Computed values

| Formula | Symmetry | Method | Shear modulus [GPa] | Modulus of elasticity in tension [GPa] |
|---|---|---|---|---|
| T′-neodymium copper oxide | - | r2SCAN | 68 | 178 |
| indium aluminum arsenide In<sub>2</sub>AlAs<sub>3</sub> | #20 | r²SCAN+rVV10 | 33 | 85 |
| SrB<sub>4</sub>O<sub>7</sub> (strontium tetraborate) | #5 | r2SCAN | 131 | 313 |
| MgTi<sub>7</sub>V<sub>7</sub>O<sub>28</sub>S | #1 | r²SCAN+U | 45 | 120 |
| ordered Zr<sub>0.25</sub>Ti<sub>0.75</sub>O<sub>2</sub> | #29 | r2SCAN | 84 | 223 |
| silver aluminum sulfide Ag<sub>5</sub>AlS<sub>4</sub> | #82 | r2SCAN | 18 | 50 |
| K<sub>2</sub>Ge<sub>2</sub>SiO<sub>7</sub> | #4 | r²SCAN+rVV10 | 36 | 90 |
| zirconium nickel tin antimonide Zr<sub>15</sub>Ni<sub>16</sub>Sn<sub>14</sub>Sb<sub>2</sub> | #121 | r2SCAN | 61 | 157 |